Calculated properties

[ωB97X-D3(BJ)] gas-phase transition state of RhCl3 + SiH3N(CH3)2 -> Rh(N(CH3)2)Cl2 + SiH3Cl (ligand exchange), via the spin-singlet route: d(Rh–Cl) of the breaking bond = 2.35 Å, Mayer bond order for the Rh-Cl bond being cleaved = 0.61, d(Si–N) of the breaking bond = 1.99 Å, Mayer bond order for the Si-N bond being cleaved = 0.61, bond-forming Rh···N distance = 1.93 Å, Mayer's bond order for the nascent rhodium-nitrogen bond = 0.81
[ωB97X-D3(BJ)] gas-phase ligand exchange Rh(C2H4)2(acac) + AlCl3 → Rh(C2H4)2Cl + Al(acac)Cl2, acac: acetylacetonate: length of the new rhodium–chlorine bond in the first reaction product = 2.27 Å, Mayer bond order of the first product's new rhodium–chlorine bond = 0.83, Rh Hirshfeld charge (first product) = 0.38 e, Al-O distance (new bond, second product) = 1.80 Å, Al-O Mayer BO (bond formed, product 2) = 1.56, Hirshfeld charge on Al in the second product = 0.47 e